Calculated properties

An oxygen atom occupying a fluorine lattice site (OF) in zinc fluorotitanate [R3̄, rhombohedral] (growth conditions giving the lowest defect formation energy) was studied in r2SCAN with HSE06 band edges, where its formation energy for E_F in the middle of the band gap equals 1.97 eV.

Within r2SCAN with HSE06 band edges, a phosphorus atom occupying a silicon lattice site (PSi) in Cu₂CdSiS₄ [Pmn2₁, orthorhombic] (growth conditions giving the lowest defect formation energy) (remark: further charges may be stable) is found to have a formation energy for E_F in the middle of the band gap of 0.95 eV.